{"formula": "MgZr₂", "sg": "C2/m", "case": "Na_Zr, 1 in 24", "xc": "MACE-MPA-0 (machine-learned potential)", "substitution energy [eV]": 1.35}
{"formula": "IrNb₄Pd₃Si₄", "sg": "Pm", "case": "Ge_Si (site 4 of 4), 1 in 8", "xc": "rMS-RPBEl", "remark": "doubtful: it includes the strain energy of another functional's geometry", "substitution energy [eV]": 0.64}
{"formula": "Se₂Te₄W₃", "sg": "P3m1", "case": "Sb_Se (site 2 of 2), 1 in 8", "xc": "MACE-MPA-0 (machine-learned potential)", "remark": "doubtful: it includes the strain energy of another functional's geometry", "substitution energy [eV]": 1.81}
{"formula": "Mo₅NbP₇Ta", "sg": "P3m1", "case": "Cl_P (site 2 of 7), 1 in 21", "xc": "r2SCAN+D3(BJ)-ATM+SOC", "remark": "doubtful: it includes the strain energy of another functional's geometry", "substitution energy [eV]": 2.24}
{"formula": "tetragonal silicon disulfide", "case": "Sn_Si, 1 in 16", "xc": "PET-OMat-S (machine-learned potential)", "substitution energy [eV]": 0.97}
{"formula": "Cu3Au-type InPt₃", "case": "Zn_Pt, 1 in 24", "xc": "HSE", "substitution energy [eV]": -0.86}
{"formula": "L10 CoPt", "sg": "P4/mmm", "case": "Mo_Co, 1 in 16", "xc": "GGA-PBEsol", "substitution energy [eV]": -0.47}
{"formula": "NbS₂Se₂Sn", "sg": "P3̄m1", "case": "Bi_Sn, 1 in 4", "xc": "DFT-LDA", "remark": "doubtful: it includes the strain energy of another functional's geometry", "substitution energy [eV]": 1.41}
{"formula": "Sn2S3Te", "sg": "P1", "case": "Se substituting for Te (site 1 of 2), 1 in 4", "xc": "optB86b-vdW", "remark": "doubtful: it includes the strain energy of another functional's geometry", "substitution energy [eV]": -0.48}
{"formula": "rhombohedral arsenic telluride", "case": "Pd_Te (3-fold site), 1 in 21", "xc": "r2SCAN+rVV10", "substitution energy [eV]": 0.21}
{"formula": "Al₄Li₃Mg", "sg": "P4̄m2", "case": "Zn_Li (14-fold site), 1 in 12", "xc": "GGA-PBEsol", "substitution energy [eV]": 0.26}
{"formula": "A15 SnTa₃", "case": "Ir_Sn, 1 in 8", "xc": "GGA-PBEsol", "substitution energy [eV]": -1.04}